Computed values

crystal	space group	system	functional	remark	result
hcp Co	P63/mmc	Co migration by the vacancy mechanism, path: a nearest-neighbour hop in the basal plane	GGA-PBEsol	the same calculation in RPBE missed its lab check	ΔVm (> 0 if the migration barrier rises under compression) 1.4 Å³; ∂Em/∂ε_biax in the (001) plane, tensile strain positive -28 meV/%; lower limit over orientations of the slope of hopping barrier versus tensile strain, uniaxial loading along [100] -37 meV/%; max. dE_m/dε over orientations (uniaxial stress ∥ [100], tensile ε > 0) 50 meV/%
hexagonal GaN	-	migration of the Zr interstitial, path: the lowest for long-range travel within one plane, charge +2	HSE	a rival form or path lies close; not checked against measurements	ΔVm (> 0 if the migration barrier rises under compression) -0.4 Å³; ∂Em/∂ε_biax in the (001) plane, tensile strain positive 89 meV/%; lower limit over orientations of the slope of hopping barrier versus tensile strain, uniaxial loading along [100] 13 meV/%; max. dE_m/dε over orientations (uniaxial stress ∥ [100], tensile ε > 0) 64 meV/%
HfO2	Pca21	Si migration by the interstitial mechanism, path: the lowest for long-range travel along one line, charge +4	GGA-PBEsol	a rival form or path lies close; not checked against measurements	ΔVm (> 0 if the migration barrier rises under compression) -2.0 Å³; ∂Em/∂ε_biax in the (001) plane, tensile strain positive 126 meV/%; dE_m/dε (uniaxial stress ∥ [100], tensile ε > 0) 60 meV/%
diamond-cubic Ge	-	migration of the Li interstitial, path: the lowest for long-range travel, charge +1	GGA-PBEsol	the same calculation in r2SCAN missed its lab check	ΔVm (> 0 if the migration barrier rises under compression) 2.9 Å³; ∂Em/∂ε_biax in the (001) plane, tensile strain positive -14 meV/%; lower limit over orientations of the slope of hopping barrier versus tensile strain, uniaxial loading along [110] -15 meV/%; max. dE_m/dε over orientations (uniaxial stress ∥ [110], tensile ε > 0) 2 meV/%
monoclinic ZrO2	P21/c, monoclinic	migration of the Ca interstitial, path: the lowest for long-range travel within one plane, charge +2	HSE	a rival form or path lies close; not checked against measurements	ΔVm (> 0 if the migration barrier rises under compression) 7.8 Å³; ∂Em/∂ε_biax in the (001) plane, tensile strain positive -25 meV/%; dE_m/dε (uniaxial stress ∥ [100], tensile ε > 0) -27 meV/%
body-centered cubic Mo	-	vacancy-mediated Ga diffusion on the Mo sublattice, path: the lowest for long-range travel	r²SCAN	the same calculation in PBEsol missed its lab check	ΔVm (> 0 if the migration barrier rises under compression) -0.1 Å³; rate of change of the diffusion barrier with equibiaxial tensile strain in the (110) plane, lowest value over orientations -52 meV/%; strain derivative of the migration barrier for biaxial strain in the (110) plane (tensile positive), maximum over orientations 47 meV/%; lower limit over orientations of the slope of hopping barrier versus tensile strain, uniaxial loading along [100] -22 meV/%; max. dE_m/dε over orientations (uniaxial stress ∥ [100], tensile ε > 0) 12 meV/%
c-In2O3	-	migration of the Co interstitial, path: the lowest for long-range travel, charge +2	r²SCAN	a rival form or path lies close; not checked against measurements	ΔVm (> 0 if the migration barrier rises under compression) 6.0 Å³
rock-salt TiC	Fm-3m	N migration by the vacancy mechanism, path: the lowest for long-range travel, on C's site, paired with a vacancy of C	r²SCAN	a rival form or path lies close; not checked against measurements	ΔVm (> 0 if the migration barrier rises under compression) 8.3 Å³; rate of change of the diffusion barrier with equibiaxial tensile strain in the (001) plane, lowest value over orientations -312 meV/%; strain derivative of the migration barrier for biaxial strain in the (001) plane (tensile positive), maximum over orientations -153 meV/%; lower limit over orientations of the slope of hopping barrier versus tensile strain, uniaxial loading along [100] -125 meV/%; max. dE_m/dε over orientations (uniaxial stress ∥ [100], tensile ε > 0) 2 meV/%
zinc-blende GaAs	-	migration of the Mn interstitial, path: the lowest for long-range travel, charge +2	r²SCAN	this method missed its lab check	ΔVm (> 0 if the migration barrier rises under compression) 3.7 Å³; ∂Em/∂ε_biax in the (001) plane, tensile strain positive -19 meV/%; lower limit over orientations of the slope of hopping barrier versus tensile strain, uniaxial loading along [110] -17 meV/%; max. dE_m/dε over orientations (uniaxial stress ∥ [110], tensile ε > 0) -2 meV/%
wurtzite AlN	-	migration of the Ru interstitial, path: the lowest for long-range travel within one plane, charge +2	r²SCAN	a rival form or path lies close; not checked against measurements	ΔVm (> 0 if the migration barrier rises under compression) 6.7 Å³; ∂Em/∂ε_biax in the (001) plane, tensile strain positive 13 meV/%; lower limit over orientations of the slope of hopping barrier versus tensile strain, uniaxial loading along [100] -15 meV/%; max. dE_m/dε over orientations (uniaxial stress ∥ [100], tensile ε > 0) 35 meV/%
ZnTe	F-43m	H migration by the interstitial mechanism, path: the lowest for long-range travel, charge +1	HSE	a rival form or path lies close; not checked against measurements	ΔVm (> 0 if the migration barrier rises under compression) -8.2 Å³; rate of change of the diffusion barrier with equibiaxial tensile strain in the (001) plane, lowest value over orientations 8 meV/%; strain derivative of the migration barrier for biaxial strain in the (001) plane (tensile positive), maximum over orientations 51 meV/%; lower limit over orientations of the slope of hopping barrier versus tensile strain, uniaxial loading along [110] 4 meV/%; max. dE_m/dε over orientations (uniaxial stress ∥ [110], tensile ε > 0) 47 meV/%
fcc Ir	-	vacancy-mediated Pt diffusion on the Ir sublattice, path: the lowest for long-range travel	RPBE	the same calculation in PBEsol missed its lab check	ΔVm (> 0 if the migration barrier rises under compression) 3.7 Å³; rate of change of the diffusion barrier with equibiaxial tensile strain in the (111) plane, lowest value over orientations -149 meV/%; strain derivative of the migration barrier for biaxial strain in the (111) plane (tensile positive), maximum over orientations -81 meV/%; lower limit over orientations of the slope of hopping barrier versus tensile strain, uniaxial loading along [100] -177 meV/%; max. dE_m/dε over orientations (uniaxial stress ∥ [100], tensile ε > 0) 41 meV/%
diamond cubic Si	Fd-3m	Al migration by the vacancy mechanism, path: the lowest for long-range travel, on Si's site, paired with a vacancy of Si, charge 0	GGA-PBEsol	the same calculation in r2SCAN missed its lab check	ΔVm (> 0 if the migration barrier rises under compression) 2.5 Å³; rate of change of the diffusion barrier with equibiaxial tensile strain in the (001) plane, lowest value over orientations -44 meV/%; strain derivative of the migration barrier for biaxial strain in the (001) plane (tensile positive), maximum over orientations 34 meV/%; lower limit over orientations of the slope of hopping barrier versus tensile strain, uniaxial loading along [110] -69 meV/%; max. dE_m/dε over orientations (uniaxial stress ∥ [110], tensile ε > 0) 32 meV/%
alpha-Ta	-	vacancy-mediated W diffusion on the Ta sublattice, path: the lowest for long-range travel	GGA-PBEsol	this method missed its lab check	ΔVm (> 0 if the migration barrier rises under compression) 0.7 Å³; rate of change of the diffusion barrier with equibiaxial tensile strain in the (110) plane, lowest value over orientations -26 meV/%; strain derivative of the migration barrier for biaxial strain in the (110) plane (tensile positive), maximum over orientations 8 meV/%; dE_m/dε (uniaxial stress ∥ [100], tensile ε > 0) -2 meV/%
beta-Ga2O3	-	vacancy-mediated N diffusion on the O sublattice, path: the lowest for long-range travel along one line, charge +1	GGA-PBEsol	a rival form or path lies close; not checked against measurements	ΔVm (> 0 if the migration barrier rises under compression) -0.4 Å³; ∂Em/∂ε_biax in the (001) plane, tensile strain positive 18 meV/%; dE_m/dε (uniaxial stress ∥ [100], tensile ε > 0) -37 meV/%
quartz-type GeO2	-	migration of the F interstitial, path: the lowest for long-range travel along one line, charge -1	GGA-PBEsol	a rival form or path lies close; not checked against measurements	ΔVm (> 0 if the migration barrier rises under compression) -10.9 Å³; ∂Em/∂ε_biax in the (001) plane, tensile strain positive 52 meV/%; lower limit over orientations of the slope of hopping barrier versus tensile strain, uniaxial loading along [100] 14 meV/%; max. dE_m/dε over orientations (uniaxial stress ∥ [100], tensile ε > 0) 24 meV/%
fcc Cu	-	vacancy-mediated vanadium diffusion on the Cu sublattice, path: the lowest for long-range travel	RPBE	the same calculation in PBEsol missed its lab check	ΔVm (> 0 if the migration barrier rises under compression) 1.8 Å³; rate of change of the diffusion barrier with equibiaxial tensile strain in the (111) plane, lowest value over orientations -23 meV/%; strain derivative of the migration barrier for biaxial strain in the (111) plane (tensile positive), maximum over orientations -15 meV/%; lower limit over orientations of the slope of hopping barrier versus tensile strain, uniaxial loading along [100] -56 meV/%; max. dE_m/dε over orientations (uniaxial stress ∥ [100], tensile ε > 0) 31 meV/%
beta-Si3N4	P63/m	B migration by the interstitial mechanism, path: the lowest for long-range travel along one line, charge -1	r²SCAN	a rival form or path lies close; not checked against measurements	ΔVm (> 0 if the migration barrier rises under compression) 4.6 Å³; ∂Em/∂ε_biax in the (001) plane, tensile strain positive -483 meV/%; lower limit over orientations of the slope of hopping barrier versus tensile strain, uniaxial loading along [100] -241 meV/%; max. dE_m/dε over orientations (uniaxial stress ∥ [100], tensile ε > 0) -55 meV/%
zincite (ZnO)	-	migration of the Na interstitial, path: the lowest for long-range travel within one plane, charge +1	r²SCAN	a rival form or path lies close; not checked against measurements	ΔVm (> 0 if the migration barrier rises under compression) 5.2 Å³; ∂Em/∂ε_biax in the (001) plane, tensile strain positive 77 meV/%; lower limit over orientations of the slope of hopping barrier versus tensile strain, uniaxial loading along [100] 19 meV/%; max. dE_m/dε over orientations (uniaxial stress ∥ [100], tensile ε > 0) 21 meV/%
body-centered cubic W	-	migration of the He interstitial, path: the lowest for long-range travel	r²SCAN	the same calculation in PBEsol missed its lab check	ΔVm (> 0 if the migration barrier rises under compression) 0.3 Å³; rate of change of the diffusion barrier with equibiaxial tensile strain in the (110) plane, lowest value over orientations -41 meV/%; strain derivative of the migration barrier for biaxial strain in the (110) plane (tensile positive), maximum over orientations 15 meV/%; lower limit over orientations of the slope of hopping barrier versus tensile strain, uniaxial loading along [100] -12 meV/%; max. dE_m/dε over orientations (uniaxial stress ∥ [100], tensile ε > 0) 2 meV/%
4H-SiC	-	migration of the W interstitial, path: the lowest for long-range travel within one plane, charge 0	HSE	a rival form or path lies close; not checked against measurements	ΔVm (> 0 if the migration barrier rises under compression) 6.4 Å³; ∂Em/∂ε_biax in the (001) plane, tensile strain positive 53 meV/%; lower limit over orientations of the slope of hopping barrier versus tensile strain, uniaxial loading along [100] -62 meV/%; max. dE_m/dε over orientations (uniaxial stress ∥ [100], tensile ε > 0) 103 meV/%
CuAu-I ordered InGaAs2	P-4m2	P migration by the interstitial mechanism, an ordered alloy, path: the lowest for long-range travel within one plane, charge +1	GGA-PBEsol	a rival form or path lies close; not checked against measurements	ΔVm (> 0 if the migration barrier rises under compression) -2.8 Å³; ∂Em/∂ε_biax in the (001) plane, tensile strain positive 78 meV/%; smallest (signed) strain coefficient of the migration barrier over all orientations, uniaxial tension along tetragonal [100] 18 meV/%; highest slope of migration energy versus tensile strain among orientations, uniaxial stress along [100] (tetragonal axes) 53 meV/%
cubic Sc2O3	Ia-3	N migration by the vacancy mechanism, path: the lowest for long-range travel, on O's site, paired with a vacancy of O, charge +1	HSE	a rival form or path lies close; not checked against measurements	ΔVm (> 0 if the migration barrier rises under compression) 4.2 Å³; rate of change of the diffusion barrier with equibiaxial tensile strain in the (001) plane, lowest value over orientations -141 meV/%; strain derivative of the migration barrier for biaxial strain in the (001) plane (tensile positive), maximum over orientations 6 meV/%; lower limit over orientations of the slope of hopping barrier versus tensile strain, uniaxial loading along [110] -92 meV/%; max. dE_m/dε over orientations (uniaxial stress ∥ [110], tensile ε > 0) 22 meV/%
C54 TiSi2	-	vacancy-mediated Ge diffusion on the Ti sublattice, path: the lowest for long-range travel along one line	GGA-PBEsol	a rival form or path lies close; not checked against measurements	ΔVm (> 0 if the migration barrier rises under compression) 12.3 Å³; ∂Em/∂ε_biax in the (001) plane, tensile strain positive -173 meV/%; dE_m/dε (uniaxial stress ∥ [100], tensile ε > 0) -44 meV/%
Nb	Im-3m	C migration by the interstitial mechanism, path: the lowest for long-range travel	GGA-PBEsol	an unconfirmed saddle; this method missed its lab check	ΔVm (> 0 if the migration barrier rises under compression) 0.8 Å³
hexagonal La2O3	P-3m1	Zn migration by the vacancy mechanism, path: the lowest for long-range travel within one plane, on La's site, paired with a vacancy of La, charge -4	GGA-PBEsol	the pair may not be bound; a rival form or path lies close; not checked against measurements	ΔVm (> 0 if the migration barrier rises under compression) 5.9 Å³; ∂Em/∂ε_biax in the (001) plane, tensile strain positive 116 meV/%; lower limit over orientations of the slope of hopping barrier versus tensile strain, uniaxial loading along [100] -4 meV/%; max. dE_m/dε over orientations (uniaxial stress ∥ [100], tensile ε > 0) 57 meV/%
cubic Y2O3	Ia-3	B migration by the interstitial mechanism, path: the lowest for long-range travel, charge +3	GGA-PBEsol	a rival form or path lies close; not checked against measurements	ΔVm (> 0 if the migration barrier rises under compression) -3.4 Å³; rate of change of the diffusion barrier with equibiaxial tensile strain in the (001) plane, lowest value over orientations -64 meV/%; strain derivative of the migration barrier for biaxial strain in the (001) plane (tensile positive), maximum over orientations 84 meV/%; lower limit over orientations of the slope of hopping barrier versus tensile strain, uniaxial loading along [110] -38 meV/%; max. dE_m/dε over orientations (uniaxial stress ∥ [110], tensile ε > 0) 89 meV/%
HfSiO4	I41/amd, tetragonal	migration of the As interstitial, path: the lowest for long-range travel along one line, charge -1	GGA-PBEsol	a rival form or path lies close; not checked against measurements	ΔVm (> 0 if the migration barrier rises under compression) 0.0 Å³; ∂Em/∂ε_biax in the (001) plane, tensile strain positive -92 meV/%; lower limit over orientations of the slope of hopping barrier versus tensile strain, uniaxial loading along [100] -103 meV/%; max. dE_m/dε over orientations (uniaxial stress ∥ [100], tensile ε > 0) 17 meV/%
alpha-Ti	-	vacancy-mediated Sn diffusion on the Ti sublattice, path: the lowest for long-range travel within one plane	r²SCAN	a rival form or path lies close; the same calculation in PBEsol missed its lab check	ΔVm (> 0 if the migration barrier rises under compression) -0.5 Å³; ∂Em/∂ε_biax in the (001) plane, tensile strain positive 3 meV/%; lower limit over orientations of the slope of hopping barrier versus tensile strain, uniaxial loading along [100] -39 meV/%; max. dE_m/dε over orientations (uniaxial stress ∥ [100], tensile ε > 0) 78 meV/%
HfZrO4	Pc, monoclinic	migration of the Mn interstitial, an ordered alloy, path: the lowest for long-range travel along one line, charge +3	HSE	a rival form or path lies close; not checked against measurements	ΔVm (> 0 if the migration barrier rises under compression) 2.8 Å³
alpha-Al2O3	-	vacancy-mediated S diffusion on the O sublattice, path: the lowest for long-range travel, charge +2	GGA-PBEsol	a rival form or path lies close; not checked against measurements	ΔVm (> 0 if the migration barrier rises under compression) 4.2 Å³; ∂Em/∂ε_biax in the (001) plane, tensile strain positive -191 meV/%; lower limit over orientations of the slope of hopping barrier versus tensile strain, uniaxial loading along [100] -101 meV/%; max. dE_m/dε over orientations (uniaxial stress ∥ [100], tensile ε > 0) -26 meV/%